With PBE+D3(BJ), we obtain for a neutral Se vacancy (site 2 of 3) in TaMoSSe3 (P3m1) (24-atom cell) a mean outward NN displacement Δr around the defect of 0.161 Å and a maximum host-atom displacement of 0.377 Å.
Calculations on a neutral vacant Sb site (Va_Sb) in iron(III) antimonate (FeSbO4) (No. 22) (36 atoms per supercell) with DFT-r2SCAN yield a mean outward NN displacement Δr around the defect of 0.222 Å and a maximum host-atom displacement of 0.560 Å.
With DFT-PBEsol, we obtain for a neutral In-on-P antisite (In_P) in In3GaP4 (No. 215) (32 atoms per supercell) a mean outward NN displacement Δr around the defect of 0.168 Å and a maximum host-atom displacement of 0.213 Å.
Calculations on a neutral Se vacancy in NbSe2 (P63/mmc) (24-atom cell) with PBE+D3(BJ) yield a mean outward NN displacement Δr around the defect of 0.186 Å and a maximum host-atom displacement of 0.378 Å.
With DFT-PBEsol, we obtain for a neutral P vacancy in Al4PAsSb2 (P1) (32-atom cell) a mean outward NN displacement Δr around the defect of -0.380 Å and a maximum host-atom displacement of 1.348 Å.
With DFT-PBEsol, we obtain for a neutral vacant C site (Va_C) in Hf2Ti2CN3 (No. 160) (32 atoms per supercell) a mean outward NN displacement Δr around the defect of 0.077 Å and a maximum host-atom displacement of 0.108 Å.
Calculations on a neutral Ga-on-Al antisite (Ga_Al) (next to 6 Al and 6 Ga) in GaAl2 (No. 12) (36 atoms per supercell) with DFT-PBEsol yield a mean outward NN displacement Δr around the defect of 0.012 Å and a maximum host-atom displacement of 0.017 Å.
With DFT-PBE, we obtain for a neutral vacant Sn site (Va_Sn) in TaSi3C3Sn (No. 25) (32 atoms per supercell) a mean outward NN displacement Δr around the defect of -0.011 Å and a maximum host-atom displacement of 0.163 Å.
Calculations on a neutral vacant vanadium site (Va_V) in Ca3VCAs2 (No. 187) (28 atoms per supercell) with DFT-PBE yield a mean outward NN displacement Δr around the defect of 0.362 Å and a maximum host-atom displacement of 0.362 Å.
With DFT-r2SCAN, we obtain for a neutral vacant Ta site (Va_Ta) (site 1 of 3) in TaNbC2 (No. 143) (36 atoms per supercell) a mean outward NN displacement Δr around the defect of 0.397 Å and a maximum host-atom displacement of 0.942 Å.
Calculations on a neutral vacant O site (Va_O) (next to 3 Mg and 3 Zn) in Mg3Zn2O5 (No. 12) (30 atoms per supercell) with DFT-PBEsol yield a mean outward NN displacement Δr around the defect of -0.059 Å and a maximum host-atom displacement of 0.262 Å.
Calculations on a neutral vacant N site (Va_N) (next to 3 Hf and 3 Nb) in Hf2NbMoN4 (No. 187) (32 atoms per supercell) with DFT-PBEsol yield a mean outward NN displacement Δr around the defect of 0.004 Å and a maximum host-atom displacement of 0.044 Å.